Q: What does band alignment in G0W0 (on r²SCAN's bands) give for the (100) double perovskite Ba2YBiO6 surface (remark: from the mean of two faces 0.6 eV apart; the crystal distorts in a learned potential)?
A: The G₀W₀ ionisation potential (IP) is 6.11 eV, the electron affinity from one-shot GW is 1.73 eV, the Ev(GaAs) − Ev (G0W0, lowest-energy facet) is 0.38 eV, the limiting band-offset barrier for carriers from GaAs (G₀W₀) is 0.38 eV and the electron injection barrier from GaAs at the most stable face (G0W0) is 2.44 eV.

Task: estimate the DFT-PBEsol result for the (011) surface plane of lautite (CuAsS) (space group Pnma).
Answer: work function 4.97 eV

Q: What does DFT-r2SCAN give for Sc7Hf16TiN16 (space group Fmmm)?
A: The B0 is 182 GPa.

Q: What does r²SCAN+rVV10 give for Sc3Te2S (space group C2/m)?
A: The mass density is 5.20 g/cc, the E_hull (compound itself excluded from the hull) is 68 meV atom⁻¹, the atomization energy per atom is 5.01 eV atom⁻¹ and the DOS at the Fermi level is 0.36 per eV per atom.